Simulation summary

GGA-PBEsol predicts that Ni3AuIn5Sn3 [Cm] has a formation energy of -0.2 eV per atom.

vdW-DF-cx predicts that CaRhO3 [Cmcm] has a magnetic moment of 0.2 μB per atom.

r²SCAN predicts that LaCe₂SnO [P4/mmm] (remark: doubtful) has a volume of 25 Å³ per atom.

r2SCAN+SOC predicts that Zr3Ta5N6 [C2/m] has a volume of 12 Å³ per atom.